Simulation summary

Task: estimate the ωB97X-D3(BJ) result for gaseous BBr3(OMe2) (name: tribromo(dimethyl ether)boron).
Answer: ∠(Br–B–O)_max 107 degrees